Simulation summary

Compound	Method	Length of the breaking C-H bond in the transition state [Å]	Length of the forming H-O bond in the transition state [Å]	ν‡ (magnitude of the imaginary frequency, fixed slab) [cm⁻¹]	net Bader charge of the adsorbate at the transition state [e]	ΔZPE‡ (forward) [eV]
the reaction CH2CH* + O* → C2H2* + OH* on Ru(0001)	rev-vdW-DF2	1.50	1.29	1539	-1.13	-0.12